Simulation summary

| Compound | Case | Functional | Remark | Result |
|---|---|---|---|---|
| CH₂CH* dissociation into CH₂* and CH* on Mo(321) | - | harmonic transition-state theory on optB88-vdW//rev-vdW-DF2 | the same calculation in rev-vdW-DF2 missed its lab check on barriers; the barrier may be too low, as DFT didn't follow the whole path | base-10 logarithm of the forward reaction rate constant in s⁻¹ at 200 °C 5.7; base-10 logarithm of the forward reaction rate constant in s⁻¹ at 300 °C 7.1; base-10 logarithm of the forward reaction rate constant in s⁻¹ at 400 °C 8.1; log10 kb (s⁻¹ per site, unit coverages) at 300 °C 4.4 |
| the reaction Ru(C6H6)(tmm)* → Ru(tmm)* + C6H6* on Ru(0001) | tmm: trimethylenemethane | harmonic transition-state theory on r²SCAN+rVV10//rev-vdW-DF2 | the same calculation in rev-vdW-DF2 missed its lab check on barriers; the path may rise further; only an estimate, as no saddle converged | base-10 logarithm of the forward reaction rate constant in s⁻¹ at 200 °C 0.1; base-10 logarithm of the forward reaction rate constant in s⁻¹ at 300 °C 2.2; base-10 logarithm of the forward reaction rate constant in s⁻¹ at 400 °C 3.6; log10 kb (s⁻¹ per site, unit coverages) at 300 °C -26.0; log10 of the reaction probability per incident gas molecule at 300 °C 0.0 |